* CoGe2 in I4/mcm, tetragonal: MS-PBEl calculated electronic band gap 0.00 eV; vs experimental value: CoGe2 (phase not stated): band gap = 0 eV (metallic, no gap)
* SiSe in Cmc21, orthorhombic, ultrathin sheet, 2 layers: r²SCAN+D4 cleaving energy 0.23 J m-2